First-principles data

| compound | symmetry | case | theory | result |
|---|---|---|---|---|
| manganese carbide Mn23C6 | No. 225 | at 1.5 GPa | SevenNet-l3i5 (machine-learned potential) | isotropic shear modulus μ (Hill approximation) 84.68 GPa; Hill Young's modulus E_H 229.2 GPa; elastic stiffness coefficient c11 373.5 GPa; elastic stiffness coefficient c12 203.8 GPa; elastic stiffness coefficient c44 84.57 GPa; ν (Hill average) 0.353 |
| SrPbF6 | R-3 | - | SevenNet-0 (machine-learned potential) | isotropic shear modulus μ (Hill approximation) 17.48 GPa; Hill Young's modulus E_H 42.59 GPa; elastic stiffness coefficient c11 43.87 GPa; elastic stiffness coefficient c12 6.83 GPa; elastic stiffness coefficient c13 21.90 GPa; elastic stiffness coefficient c33 41.17 GPa |